We ran r2SCAN+rVV10 on one CO molecule in a-SiO$_2$ (at rest in the lowest-energy site of one cell, centered 3.26 Å from the nearest atom of the pristine glass, shortest contact C–O 3.16 Å) (remark: a learned potential made the glass) and found that its harmonic wavenumber of the guest with the glass held still (highest mode) is 2190 cm-1, its harmonic wavenumber of the guest with the glass held still (2nd highest mode) is 130 cm-1, its harmonic wavenumber of the guest with the glass held still (3rd highest mode) is 80 cm-1, its harmonic wavenumber of the guest with the glass held still (4th highest mode) is 70 cm-1, its harmonic wavenumber of the guest with the glass held still (5th highest mode) is 40 cm-1 and its harmonic wavenumber of the guest with the glass held still (6th highest mode) is 30 cm-1.